DFT results

Te$_{24}$O$_{49}$ in P1 | hybrid DFT (HSE06) | calculated smallest direct gap 4.03 eV
Ca$_{3}$Mg$_{3}$Te$_{2}$O$_{12}$ in R3 | r2SCAN+rVV10 | ρ 4.26 g/cm³ | energy above the convex hull of competing phases 69 meV atom⁻¹ | E$_{coh}$ 5.06 eV per atom
Y$_{8}$Rh$_{3}$Pd$_{21}$ in Fm-3m | DFT (r2SCAN) | bulk modulus K 140 GPa
Gd4NiHf2O12 in P1 | hybrid DFT (HSE06) | calculated E$_{g}$ 1.4 eV